DFT results

Co-Cu-Al compound CoCu₆Al₇ (P2/m); GGA-PBEsol; E_f -0.26 eV atom⁻¹
Ta-Co compound TaCo (Pm3̄m); HSE (remark: not the ground state); E_f -0.39 eV atom⁻¹
potassium iron sulfide KFeS₃ (R3̄m); r²SCAN; E_f -0.52 eV atom⁻¹
ordered PbS₀.₄Te₀.₆ (R3̄m); r²SCAN; E_f -0.56 eV atom⁻¹
Mo-Au compound MoAu₈ (I4/mmm); SevenNet-0 (machine-learned potential); E_f 0.09 eV atom⁻¹
Mn-Ni-Sn compound MnNiSn (Cmcm); HSE; E_f -0.25 eV atom⁻¹
perovskite CsCaH3 (Pm-3m); r²SCAN; E_f -0.51 eV atom⁻¹
SrHOBr (C2/m); PBEsol+D3(BJ) (remark: doubtful: it includes the strain energy of another functional's geometry); E_f -2.19 eV atom⁻¹
Fe5Ge (P4/mmm); r²SCAN; E_f 0.01 eV atom⁻¹
GeTe₃ (P4/mmm); HSE (remark: doubtful: it includes the strain energy of another functional's geometry); E_f 0.10 eV atom⁻¹
FeAg3 (Pm-3m); r²SCAN (remark: not the ground state; doubtful: the run may have ended in a false, metastable or unconverged electronic or spin state); E_f 0.40 eV atom⁻¹
SnGe₄C (P3m1); GGA-PBEsol; E_f 0.53 eV atom⁻¹
Pd-Co-Ni compound PdCo₃Ni₃ (R3m); SevenNet-0 (machine-learned potential); E_f 0.08 eV atom⁻¹
scandium nickel tantalum oxide ScNi₂TaO₆ (R3); r²SCAN; E_f -2.52 eV atom⁻¹
ordered GaSb₀.₂₅As₀.₇₅ (Cm); N12; E_f -0.25 eV atom⁻¹
MgLi2SiTe4 (I-42m); r²SCAN; E_f -0.75 eV atom⁻¹
Rh-Cu-Al compound RhCu₂Al₄ (Cmmm); GGA-PBEsol; E_f -0.50 eV atom⁻¹
NbTa2W8 (C2/m); r²SCAN; E_f -0.07 eV atom⁻¹
Ni-Fe compound Ni₃Fe (I4/mmm); r²SCAN; E_f -0.10 eV atom⁻¹
ordered Mg₀.₂₅Cd₀.₇₅Te (Pc); HSE; E_f -0.70 eV atom⁻¹
Zr-Fe-Co compound ZrFeCo₄ (F4̄3m); HSE (remark: doubtful: it includes the strain energy of another functional's geometry); E_f -0.15 eV atom⁻¹
Sn2Pb2SeTe3 (Cmmm); GGA-PBEsol; E_f -0.35 eV atom⁻¹
CuGa₂GeO₅ (P3m1); r2SCAN+rVV10; E_f -1.34 eV atom⁻¹
C₂₆H₁₀N₄Te₄ (P1̄); rev-vdW-DF2 (remark: doubtful: it includes the strain energy of another functional's geometry); E_f 0.30 eV atom⁻¹
ZnGeSe (P3m1); OFR2; E_f -0.04 eV atom⁻¹
C₄H₆Te₄ (P2₁/c); HSE06+D3(BJ); E_f 0.24 eV atom⁻¹
PtNi15 (P-6m2); LDA (remark: doubtful: it includes the strain energy of another functional's geometry); E_f 0.04 eV atom⁻¹
Zr4GeSSe9 (Cm); r2SCAN+D3(BJ); E_f -1.29 eV atom⁻¹
Cu-Rh-Al compound CuRhAl₄ (Cmmm); GGA-PBEsol; E_f -0.45 eV atom⁻¹
Cu₂I₄BrCl (Pm); PET-OMAD-S+D3(BJ) (machine-learned potential); E_f -0.47 eV atom⁻¹
nickel indium tin antimonide Ni₄InSn₂Sb (Pmm2); GGA-PBEsol; E_f -0.19 eV atom⁻¹
orthorhombic copper zinc silicon selenide; rVV10; E_f -0.36 eV atom⁻¹